vdW-DF-cx predicts that the (010) TaVO5 surface [P2_1/m] (film 7.4 angstroms in thickness) has an electron affinity (EA) of 4.77 eV.
r2SCAN meta-GGA gives KNaIn2Te4 [I422] an average volume per atom of 33.6 A^3/atom.
r2SCAN meta-GGA predicts that the (010) Al4PAs3 surface [Cm] (film 9.9 angstroms in thickness) has an average nearest-neighbor distance ⟨dNN⟩ of 2.389 Å, a height difference between the highest and lowest nuclei in the film of 8.407 Å and a minimum distance between any two atoms of 2.293 Å.
DFT-LDA predicts that a neutral Zn vacancy in MgCd2ZnO4 [P3m1] (32-atom cell) has a total spin magnetic moment of the cell of 0.000 μ_B and a highest spin magnetic moment among all atomic sites of 0.000 μ_B.
PET-MAD-S 1.6 (machine-learned potential) predicts that PbCd2SeTe2 [Cm] has a Hill shear modulus of 11.82 GPa, a Young's modulus (Voigt–Reuss–Hill average) of 31.46 GPa, an isotropic Poisson ratio (VRH) of 0.331, a speed of sound (longitudinal, polycrystalline) of 2.719 km/s, a polycrystalline transverse sound velocity of 1.368 km/s and a ΘD (elastic) of 141.6 K.
PBE0 gives a neutral vacant germanium site (VGe) (site 1 of 6) in SiGe [P1] (calculated in a cell of 24 atoms) (remark: doubtful: the cell, or its vacuum, may be too small for this result) a theoretical widest DOS gap near the Fermi level EF of 1.312 eV and a theoretical energy gap between occupied and unoccupied states of 1.312 eV. Experimentally, Si0.5Ge0.5 (alloy, amorphous) has an optical gap of 1.45 eV (film, hydrogenated a-Si,Ge:H, about 50 at.% Ge, glow discharge, Tauc plot).
DFT (PBE) predicts that a film, in (001) orientation, of GaAl2 (~9 Å thick ({111} of the parent cubic lattice)) has a DOS within ~0.2 eV of EF of 0.442 states/eV per atom.
PW91 gives substitutional molybdenum on the titanium site (MoTi) (site 1 of 2) in HfZrTi2N4 [I-4m2] (site fraction 1/8) (remark: doubtful: it includes the strain energy of another functional's geometry) a substitution energy E_sub of 2.87 eV.
r2SCAN meta-GGA gives Pb2PF [R-3m] a formation enthalpy of -0.94 eV per atom.
DFT (PBE) gives substitutional mercury on the potassium site (HgK) in Li2KAgF4 [I-4] (site fraction 1/4) an a-axis lattice constant of 5.430 Å, a c lattice constant of 7.732 Å, an average bond length at the dopant site (4 nearest neighbors) of 2.632 Å and an atomic volume change ΔΩ/Ω0 of 0.463 %.
HSE06@PBE predicts that GaAl2P3 [Imm2] has a theoretical Eg^dir of 2.630 eV.
r2SCAN meta-GGA predicts that BaSrAlNbO6 [I4/mmm] (remark: doubtful) has a hole effective mass mh* harmonically averaged over directions of 1.454 m0.
DFT (PBE) gives the (100) Fe2Co surface [Fmmm] (film 7.1 angstroms in thickness) a net spin moment of 2.41 μB/atom.
DFT (PBEsol) gives a neutral cadmium-on-tellurium antisite (CdTe) (next to 1 Cd and 3 Hg) in CdHgTe2 [P3m1] (36-atom supercell, elemental reference states) (remark: doubtful) a formation enthalpy of 1.94 eV.
PBE+D3(BJ) predicts that the (11-20) InGa2AsSb2 surface [P3m1] (film 6.5 angstroms in thickness) (remark: doubtful: it includes the strain energy of another functional's geometry) has a surface energy σ of 0.67 J/m^2.
PET-OMat-S (machine-learned potential) predicts that a neutral tin-on-germanium antisite (SnGe) (next to 1 Si and 3 Sn) in Sn3Ge2Si11 [Cm] (48-atom supercell, elemental reference states) has a formation enthalpy of 0.64 eV.